First-principles data

When the H(i)-Li(Al) associate in 2H-aluminum nitride (charge state -1) is calculated with DFT-r2SCAN (remark: such values missed their lab check), the initial-state N 1s core-level binding energy shift relative to the pristine crystal for an atom 1.9 Å from the defect center is 0.25 eV, the initial-state contribution to the N 1s XPS binding-energy shift from the pristine crystal, averaged over 3 atoms 2.1 Å from the defect centre is -1.53 eV and the initial-state N 1s core-level binding energy shift relative to the pristine crystal for an atom 3.2 Å from the defect center is -0.36 eV.

We ran DFT-r2SCAN on C on N's site next to Mg on B's site in BN (F-43m) (charge 0) (remark: such values missed their lab check) and found that its initial-state contribution to the N 1s XPS binding-energy shift from the pristine crystal, averaged over 3 atoms 2.4 Å from the defect centre is -1.48 eV and its initial-state contribution to the N 1s XPS binding-energy shift from the pristine crystal, averaged over 3 atoms 3.0 Å from the defect centre is 0.66 eV.